Calculated properties

With VASP (PBEsol with hybrid band edges), we obtain for SnS, doped with 10^18.8 cm⁻³ Na, grown at 400 °C with anion share 0.9 a log10 of the hole concentration in cm⁻³ of 18.91, an acceptor level EA of 0.00140 eV and a thermodynamic supersaturation of -0.328 eV. With r²SCAN, we obtain for CaSbO2I in Cmcm, #63 a formation energy from the elements of -2.02 eV/atom. With VASP (PBEsol), we obtain for Ga-doped Si (7×10¹³ cm⁻³) under +0.42% strain an impurity binding energy of 41.4 meV and a freeze-out temperature Tf of 58.0 K. Calculations on 10^15.4 cm⁻³ Ga-doped germanium grown at a temperature of 700 °C with VASP (PBEsol with hybrid band edges) (remark: in holes, at the solubility limit) yield a log10 of the doping limit in cm⁻³ of 20.49.